Q: What does r²SCAN give for Mn at the Σ11 (332)[1-10] symmetric tilt grain boundary in fcc Cu (substituting on the most compressed Cu site, one solute atom per 1.20 nm²) (remark: this method missed its lab check)?
A: The ΔE_seg (bulk Cu substitutional reference, negative = exothermic segregation) is 0.02 eV.